First-principles data

ZnBeSTe in R3m, +1.6% uniaxial strain along [0001] | LDA | strain energy Es: 2.031 meV/atom | uniaxial tensile stress (negative in compression): 2.059 GPa
Mn2HfO6 in P-31m | PBEsol+U (remark: not the ground state) | max. atomic spin moment ms: 3.012 Bohr magnetons
Cu3SrO4 in Cmmm, -0.5% uniaxial strain along [010] | r2SCAN | volume: 13.3 A^3/atom
Ir7Ni in Fm-3m | BEEF-vdW | volume: 14.3 A^3/atom